Simulation summary

Calculations on a free-standing 1.61 nm thick (10-10) film of TaSi2 (space group P6222) (23 atomic layers, both faces Si-terminated and cut 0.66 Å above the next Si layer) with RPBE on rescaled r2SCAN geometries (remark: not checked against measurements) yield a formation energy per atom relative to the bulk compound at 0 K (chemical potential of excess atoms taken from silicon in the diamond structure) of 0.203 eV atom⁻¹ and an E_excess/A_nominal at 0 K (surplus atoms vs. diamond Si) of 1.78 J/m^2.
With PBEsol on rescaled r2SCAN geometries, we obtain for a freestanding 1.93 nm (0001) film of Al₃Ir intermetallic (space group P6₃/mmc) (15 atomic layers, both faces Al-terminated and cut 1.32 Å above the next Al/Ir layer) (remark: not checked against measurements) a per-atom excess energy E_exc vs. bulk (0 K) of 0.156 eV atom⁻¹ and an energy relative to bulk, normalised to the nominal surface area (T = 0 K) of 1.59 J/m^2.
Calculations on a freestanding 0.98 nm (100) film of triniobium aluminide (space group Pm3̄n) (7 atomic layers, both faces Al/Nb-terminated) with RPBE on rescaled r2SCAN geometries (remark: not checked against measurements) yield a formation energy per atom relative to the bulk compound at 0 K (chemical potential of excess atoms taken from aluminum metal) of 0.399 eV atom⁻¹ and a 0 K surface excess energy per nominal area with a metallic Al reservoir for off-stoichiometric atoms of 1.75 J/m^2.
With RPBE on rescaled r2SCAN geometries, we obtain for a freestanding [110]-oriented nanowire, 0.47 nm in diameter, of purple gold (space group Fm3̄m) (4 atoms per repeat, as Al3Au) (remark: not checked against measurements; partly reconstructed from the ideal cut) a formation energy per atom relative to the bulk compound at 0 K (chemical potential of excess atoms taken from aluminum metal) of 1.026 eV atom⁻¹ and a 0 K surface excess energy per nominal area with a metallic Al reservoir for off-stoichiometric atoms of 1.03 J/m^2.
With r2SCAN, we obtain for a freestanding [110]-oriented nanowire, 0.78 nm in diameter, of ScAl intermetallic (space group Pm3̄m) (12 atoms per repeat, as Al6Sc6) (remark: not checked against measurements; magnetic here, unlike the bulk, perhaps spuriously) a per-atom excess energy E_exc vs. bulk (0 K) of 0.981 eV atom⁻¹ and an energy relative to bulk, normalised to the nominal surface area (T = 0 K) of 1.61 J/m^2.
Calculations on a free-standing 0.47 nm thick (110) film of TaC (space group Fm-3m) (3 atomic layers) with PBEsol on rescaled r2SCAN geometries (remark: not checked against measurements) yield a per-atom excess energy E_exc vs. bulk (0 K) of 1.088 eV atom⁻¹ and an energy relative to bulk, normalised to the nominal surface area (T = 0 K) of 3.75 J/m^2.
Calculations on a freestanding 0.61 nm (110) film of Mo₃Al intermetallic (space group Pm3̄n) (7 atomic layers, both faces Mo-terminated and cut 0.87 Å above the next Al layer) with RPBE on rescaled r2SCAN geometries (remark: not checked against measurements) yield a formation energy per atom relative to the bulk compound at 0 K (chemical potential of excess atoms taken from aluminum metal) of 0.741 eV atom⁻¹ and a 0 K surface excess energy per nominal area with a metallic Al reservoir for off-stoichiometric atoms of 2.36 J/m^2.
With RPBE on rescaled r2SCAN geometries, we obtain for a free-standing 0.77 nm diameter [001] nanowire of Al3Hf (space group I4/mmm) (D022 structure, 24 atoms per repeat, as Al18Hf6) (remark: not checked against measurements; partly reconstructed from the ideal cut) a per-atom excess energy E_exc vs. bulk (0 K) of 0.941 eV atom⁻¹ and an energy relative to bulk, normalised to the nominal surface area (T = 0 K) of 1.66 J/m^2.
Calculations on a freestanding 1.14 nm (101̄0) film of Cu₂Al₃ intermetallic (space group P3̄m1) (10 atomic layers, both faces Al-terminated) with PBEsol on rescaled r2SCAN geometries (remark: not checked against measurements) yield a formation energy per atom relative to the bulk compound at 0 K (chemical potential of excess atoms taken from aluminum metal) of 0.227 eV atom⁻¹ and a 0 K surface excess energy per nominal area with a metallic Al reservoir for off-stoichiometric atoms of 1.42 J/m^2.
Calculations on a freestanding 0.43 nm (111) film of OsAl intermetallic (space group Pm3̄m) (5 atomic layers, both faces Al-terminated) with r2SCAN (remark: not checked against measurements; magnetic here, unlike the bulk, perhaps spuriously) yield a formation energy per atom relative to the bulk compound at 0 K (chemical potential of excess atoms taken from aluminum metal) of 0.875 eV atom⁻¹ and a 0 K surface excess energy per nominal area with a metallic Al reservoir for off-stoichiometric atoms of 2.25 J/m^2.
With RPBE on rescaled PBEsol geometries, we obtain for a freestanding 1 nm (111) film of nickel (space group Fm3̄m) (5 atomic layers) (remark: not checked against measurements) a per-atom excess energy E_exc vs. bulk (0 K) of 0.229 eV atom⁻¹ and an energy relative to bulk, normalised to the nominal surface area (T = 0 K) of 1.68 J/m^2.
With RPBE on rescaled r2SCAN geometries, we obtain for a freestanding 0.72 nm (100) film of ditantalum silicide (space group I4/mcm) (7 atomic layers, both faces Si-terminated) (remark: not checked against measurements) a formation energy per atom relative to the bulk compound at 0 K (chemical potential of excess atoms taken from silicon in the diamond structure) of 0.547 eV atom⁻¹ and an E_excess/A_nominal at 0 K (surplus atoms vs. diamond Si) of 1.93 J/m^2.
Calculations on a freestanding 4.8 nm (110) film of copper dialuminide (space group I4/mcm) (45 atomic layers, both faces Al-terminated and cut 1.35 Å above the next Al layer) with PBEsol on rescaled r2SCAN geometries (remark: not checked against measurements) yield a formation energy per atom relative to the bulk compound at 0 K (chemical potential of excess atoms taken from aluminum metal) of 0.045 eV atom⁻¹ and a 0 K surface excess energy per nominal area with a metallic Al reservoir for off-stoichiometric atoms of 1.19 J/m^2.
With RPBE on rescaled r2SCAN geometries, we obtain for a freestanding 2.92 nm (110) film of platinum dialuminide (space group Fm3̄m) (14 atomic layers) (remark: not checked against measurements) a per-atom excess energy E_exc vs. bulk (0 K) of 0.090 eV atom⁻¹ and an energy relative to bulk, normalised to the nominal surface area (T = 0 K) of 1.20 J/m^2.
With r2SCAN, we obtain for a free-standing 1.32 nm thick (100) film of TaN (space group Fm-3m) (6 atomic layers) (remark: not checked against measurements) a per-atom excess energy E_exc vs. bulk (0 K) of 0.051 eV atom⁻¹ and an energy relative to bulk, normalised to the nominal surface area (T = 0 K) of 0.50 J/m^2.
Calculations on a freestanding 1.96 nm (111) film of Al₂Sc intermetallic (space group Fd3̄m) (17 atomic layers, both faces Al-terminated and cut 1.64 Å above the next Sc layer) with RPBE on rescaled r2SCAN geometries (remark: not checked against measurements) yield a formation energy per atom relative to the bulk compound at 0 K (chemical potential of excess atoms taken from aluminum metal) of 0.097 eV atom⁻¹ and a 0 K surface excess energy per nominal area with a metallic Al reservoir for off-stoichiometric atoms of 0.82 J/m^2.